At the r2SCAN+rVV10 level, the rhombohedral Al₂O₃(0001)/Ni(111) interface (remark: this method missed its lab check) shows an electronic permittivity of the film along the normal of 3.09.
According to dielectric-dependent PBE0, the a-Ga₀.₉Mg₀.₁O₁.₄₅–Ge interface (remark: a learned potential made the glass; this method failed its lab check) has a calculated insulator gap of 4.827 eV.
At the r2SCAN+rVV10 level, Fd-3m TiW(110) [bcc (110)] on P21/c Ba2TiO4(10-1) (remark: this method failed a lab check: work of separation) shows a work of separation of 1.89 J/m².
At the r2SCAN+rVV10 level, the ScGe₂(010)/Bi₂TeO₆(010) interface shows a shortest distance across of 2.04 Å and an interface dipole of -3.13 eV.
According to r2SCAN+rVV10, the La₂SiO₅(100)/Ni(110) interface (remark: an idealized interface; this method failed its lab check) has an inverse interface capacitance with relaxed ions of 0.5 m²/F and an added equivalent oxide thickness with relaxed ions of 0.2 Å.
At the r2SCAN+rVV10 with HSE06 band edges level, 1L-GaTe contacted by AuIn₂(111) (remark: this method failed a lab check: a barrier's change between two contacts, against spectra) shows an electron barrier of 0.567 eV and a hole barrier of 1.556 eV.
According to r2SCAN, NiSi on diamond(110) has an interface energy of 3.64 J/m².
At the r2SCAN+rVV10 level, the Bi₂O₂Se(103)/Sb₂Te₃(0001) interface shows a work of separation of 0.38 J/m², a shortest distance across of 3.20 Å and an interface dipole of 0.16 eV.
At the r2SCAN with HSE06 band edges level, the 4H-SiC(000-1)/HfSn interface (remark: this method failed its lab check) shows an electron barrier of 1.19 eV and a hole barrier of 1.94 eV.
At the r2SCAN+rVV10 with HSE06 band edges level, the V₃S(110)/AgInTe₂(001) interface (remark: this method failed a lab check: a barrier's change between two metals on one substrate) shows an electron barrier of 0.26 eV and a hole barrier of 0.54 eV.
At the r2SCAN+rVV10 level, the SnO₂(101)/Pd(001) interface (remark: this method failed a lab check: a work of adhesion's change between two substrates) shows a work of separation of 1.92 J/m², a work of adhesion (at most twice the metal's surface energy) of 1.92 J/m² and a contact angle of 95 degrees.
According to HSE06+SOC, ZnSe/Cd₀.₁₈₇₅Mg₀.₈₁₂₅S₀.₉₃₇₅Te₀.₀₆₂₅ on a (001) Zn₀.₃₇₅Mg₀.₆₂₅S substrate has an electron barrier from the first layer into the second of 0.103 eV, a hole barrier from the first layer into the second of 0.672 eV, a calculated first layer's gap of 2.332 eV and a calculated second layer's gap of 3.108 eV.
At the r2SCAN with HSE06 band edges level, crystalline Ti3TaN4 on amorphous HfSiO4 with 2 O/nm² between them (remark: a learned potential made the glass; doubtful) shows a hole barrier of 3.922 eV.
According to r2SCAN+rVV10 with HSE06 band edges, Fe(110) on TiO2(101) (rutile structure) has an electron barrier of 0.60 eV.
At the r2SCAN level, the O-terminated diamond(001)/BePd interface shows an interface energy of -3.13 J/m².
At the r2SCAN+rVV10 level, the Cu₂ZnGeSe₄(101)/WS₂(0001) interface shows a work of separation of 0.24 J/m², a shortest distance across of 3.32 Å and an interface dipole of -0.03 eV.